Computed values

formula & symmetry & case & functional & remark & surface formation energy [J/m²] \\
\hline
N1 O3 Zr8(20$\bar{1}$) surface & C2/m & - & r2SCAN meta-GGA & - & 1.7 \\
KN$_{5}$ (potassium pentazolate) & Pnma & (110) surface & r2SCAN meta-GGA & - & 0.1 \\
spinel MgSc$_{2}$Te$_{4}$(111) surface & - & - & r2SCAN meta-GGA & - & 0.5 \\
Be1 Te4 Zn3(211) surface & P$\bar{4}$3m & - & r2SCAN meta-GGA & - & 0.5 \\
CaZn2Sb2 & P-3m1 & (10-13) surface & r²SCAN+rVV10 & - & 0.6 \\
CaMnGeO4 & Pnma & (101) surface & r²SCAN+U & - & 1.2 \\
η-W$_{3}$Fe$_{3}$C(111) surface & - & - & r2SCAN meta-GGA & - & 2.6 \\
NaIn5S8 & R-3m & (10-11) surface & r²SCAN+rVV10 & perhaps lowered by a distortion & 0.3 \\